Crystal & System & Functional & Remark & Result \\
\hline
clean (110) facet of RuO$_2$ & ordered monolayer of the sulfonic acid C4H10O3S (R-SO3H → RSO3* + H*, R = butyl, H* on a surface anion) & BEEF-vdW on rev-vdW-DF2 geometries & this kind of calculation missed its lab check; r2SCAN+rVV10's magnetism here may be an artefact; at one density or more, not every molecule is bonded to the surface; at one density or more, without spin, though the layer may be magnetic & surface coverage that minimizes the energy per molecule (out of 2.55, 3.4 and 5.1) 2.55 molecules/nm² \\
bare Cu(110) & ordered monolayer of the thiol C18H38S (R-SH → RS* + ½ H2, R = octadecyl) & BEEF-vdW on rev-vdW-DF2 geometries & this kind of calculation missed its lab check; without the metal adatoms that real thiolates bind & surface coverage that minimizes the energy per molecule (out of 3.72, 4.46 and 5.58) 3.72 molecules/nm² \\
bare TiC(100) & ordered monolayer of the phosphonic acid C12H27O3P (R-PO(OH)2 → RPO3H* + ½ H2, R = dodecyl) & r²SCAN+rVV10 on rev-vdW-DF2 geometries & this kind of calculation missed its lab check & surface coverage that minimizes the energy per molecule (out of 3.06, 3.57 and 4.29) 3.57 molecules/nm² \\
bare Pt(111) & ordered monolayer of the carboxylic acid C7H5F9O2 (R-COOH → RCOO* + ½ H2, R = 1H,1H,2H,2H-perfluorohexyl) & rev-vdW-DF2 & this kind of calculation missed its lab check & surface coverage that minimizes the energy per molecule (out of 2.5, 3 and 3.75) 2.50 molecules/nm² \\